DFT results

We ran PBE on the (001) surface of FeB-type TiSi [Pnma] (10.0 Å film) and found that its specific surface energy is 2.43 J/m^2.
We ran PET-MAD-S 1.6 (machine-learned potential) on an ordered Hf0.5Zr0.5O2(010) slab [P2_1/m] (d_slab = 3.6 Å) and found that its specific surface energy is 1.10 J/m^2.
When a HfCoNiSi2(010) slab [C2/m] (d_slab = 3.7 Å) is calculated with r²SCAN, the specific surface energy is 2.32 J/m^2.
When the (100) surface of CoAuGeSi [Pmn21] (3.6 Å film) is calculated with MACE-MPA-0 (machine-learned potential), the specific surface energy is 0.80 J/m^2.
We ran SevenNet-l3i5 (machine-learned potential) on an ordered RuGe0.5Si0.5(100) slab [P2_1] (d_slab = 14.4 Å) and found that its specific surface energy is 1.52 J/m^2.
When a copper indium oxide(11-20) slab [P3m1] (d_slab = 7.0 Å) is calculated with PBE, the specific surface energy is 0.52 J/m^2.
We ran PET-OMAD-S (machine-learned potential) on an ordered SnSe0.5Te0.5(11-20) slab [R-3m] (d_slab = 4.4 Å) and found that its specific surface energy is 0.25 J/m^2.
When a face-centered cubic copper(110) slab (d_slab = 19.3 Å) is calculated with PBE+D3 (remark: doubtful: it includes the strain energy of another functional's geometry), the specific surface energy is 2.32 J/m^2. In experiments on Cu (Fm-3m), the mean surface energy is 1.72 J/m² (solid at melting point).
We ran LDA on a B20 cobalt monosilicide(001) slab (d_slab = 4.4 Å) and found that its specific surface energy is 2.32 J/m^2.
When a β-sodium aluminate(010) slab (d_slab = 3.5 Å) is calculated with PBEsol (remark: doubtful: it includes the strain energy of another functional's geometry), the specific surface energy is 1.43 J/m^2.
We ran r²SCAN on the (11-20) surface of C3Si5 [R3m] (4.8 Å film) (remark: doubtful: it includes the strain energy of another functional's geometry) and found that its specific surface energy is 1.55 J/m^2.
When a HfWFe2(110) slab [P4/mmm] (d_slab = 4.2 Å) is calculated with MACE-MPA-0 (machine-learned potential), the specific surface energy is 2.17 J/m^2.
We ran EAM (force field) on the (100) surface of Fe4Co [C2/m] (3.5 Å film) and found that its specific surface energy is 1.66 J/m^2.
When a scandium aluminate(11-20) slab [R3c] (d_slab = 10.1 Å) is calculated with vdW-DF-C09 (remark: doubtful: it includes the strain energy of another functional's geometry), the specific surface energy is 1.97 J/m^2.
When a C54 titanium disilicide(001) slab [Fddd] (d_slab = 12.7 Å) is calculated with PBEsol, the specific surface energy is 2.14 J/m^2.
When the (001) surface of BaSn [Cmcm] (18.9 Å film) is calculated with PBE, the specific surface energy is 0.47 J/m^2.
When the (100) surface of Ti4MoN5 [C2/m] (17.2 Å film) is calculated with PET-MAD-S 1.6 (machine-learned potential), the specific surface energy is 2.81 J/m^2.
We ran PBE+D3 on a germanium diselenide(010) slab [Fdd2] (d_slab = 21.3 Å) (remark: doubtful: it includes the strain energy of another functional's geometry) and found that its specific surface energy is 0.33 J/m^2.
When the (010) surface of InScN2 [Pna21] (7.0 Å film) is calculated with RPBE (remark: doubtful: it includes the strain energy of another functional's geometry), the specific surface energy is 1.32 J/m^2.
When an ordered In0.5Al0.5N(11-20) slab [R3m] (d_slab = 8.3 Å) is calculated with PET-OMAD-S (machine-learned potential), the specific surface energy is 1.52 J/m^2.
We ran PBE+D3(BJ) on an α-magnesium(10-10) slab (d_slab = 11.0 Å) (remark: doubtful: it includes the strain energy of another functional's geometry) and found that its specific surface energy is 0.82 J/m^2. When Mg (P63/mmc) is measured, the mean surface energy is 0.79 J/m².
We ran SevenNet-0 (machine-learned potential) on a PdNiSi(010) slab [Amm2] (d_slab = 5.6 Å) and found that its specific surface energy is 1.13 J/m^2.
When a trigonal tellurium(0001) slab (d_slab = 5.9 Å) is calculated with MS2 (remark: doubtful: it includes the strain energy of another functional's geometry), the specific surface energy is 0.26 J/m^2.
When a SnCdSeTe(11-20) slab [R3m] (d_slab = 8.5 Å) is calculated with r²SCAN (remark: doubtful: it includes the strain energy of another functional's geometry), the specific surface energy is 0.21 J/m^2.
We ran PBEsol on a Si3CGe2(100) slab [Imm2] (d_slab = 7.2 Å) and found that its specific surface energy is 1.15 J/m^2.
We ran PBE on a bcc molybdenum(001) slab (d_slab = 7.8 Å) (remark: doubtful: it includes the strain energy of another functional's geometry) and found that its specific surface energy is 3.34 J/m^2. In experiments on Mo (Im-3m), the mean surface energy is 1.96 J/m² (solid-vapor, at the melting point).
When an ordered Hf0.5Ti0.5GeSi(110) slab [F222] (d_slab = 4.3 Å) is calculated with PBEsol, the specific surface energy is 1.45 J/m^2.
We ran spline MEAM (force field) on an α-tungsten(311) slab (d_slab = 5.8 Å) and found that its specific surface energy is 3.53 J/m^2. In experiments on W (Im-3m), the mean surface energy is 2.9 J/m² (crystal-vapor).
We ran PBE on a TiNb(100) slab [Cmmm] (d_slab = 4.9 Å) and found that its specific surface energy is 1.87 J/m^2.
We ran PET-OMAD-S (machine-learned potential) on a GeBiTe2(11-20) slab [R-3m] (d_slab = 8.3 Å) and found that its specific surface energy is 0.38 J/m^2.
We ran LDA on the (100) surface of TiTaAl4 [P2/m] (12.1 Å film) and found that its specific surface energy is 1.97 J/m^2.
When a SrGaAl(11-20) slab [P-6m2] (d_slab = 8.7 Å) is calculated with PBEsol, the specific surface energy is 1.06 J/m^2.